compound; space group; method; absorption of a small sphere in water (400 to 700 nm) [μm²/μm³]; absorption of a small sphere in water (700 to 1350 nm) [μm²/μm³]
CoGaGe; P4/nmm; r2SCAN meta-GGA; 9.5; 7.5